Simulation summary

m-HfO$_2$(-111) with surface hydroxyls present as bridging OH (2.3 nm⁻²) and terminal OH (2.3 nm⁻²), tricarbonyl(trimethylenemethane)ruthenium adsorbed on a full inhibitor layer of (dimethylamino)trimethylsilane (bound by SiMe3(NMe2) + H* → SiC3H9* + C2H7N; 3.1 per nm²), less one molecule per cell,, A = 1.31 nm², P = 10 Pa / transition-state theory on HSE06-D3(BJ)//r2SCAN+rVV10 (remark: not checked against measurements; the reference layer relaxed to a lower form; with estimated vibrations) / log10 of the equilibrium fractional coverage by the intact molecule at 250 °C, ignoring reactions: -9.7